First-principles data

AlTiO3 (R32) | DFT (PBE) | shear modulus: 112 GPa | Young's modulus: 286 GPa
Ba2ScRuO6 (Fm-3m) | r2SCAN+rVV10 | formation energy: -2.84 eV per atom